Calculated properties

crystal, system, functional, remark, energy of the activated complex relative to the reactant in the gas phase [eV]
CH3CH2I* → CH2CH2I* + H* on Ru(0001) at a MeCp precoverage of 1.9 nm⁻², lateral cell area: 1.59 nm², rev-vdW-DF2, this method missed its lab check on clean surfaces' barriers; any barrier to entering the layer is left out; the saddle is mainly another motion than the bond's breaking; further bonds break past the saddle; the top lies below the separated reactants or products, -1.14
the reaction HCOOH* → HCO* + OH* on Mo(110) precovered with 6.2 O per nm², 1.12 nm² cell, RPBE//rev-vdW-DF2, "the layer rearranges into a higher form than its reference, and a lower one may exist; any barrier to entering the layer is left out", 0.13
"detachment of acac from BH2 in BH2OC(CH3)(CHC(CH3)(O))* on Ir(100), with both fragments remaining adsorbed", acac: acetylacetonate, optB88-vdW//rev-vdW-DF2, "the same calculation in rev-vdW-DF2 missed its lab check; the barrier may be far too high, as the path may not begin at the reactant's lowest pose; a reactant or product has no intact minimum; further bonds break past the saddle", -0.79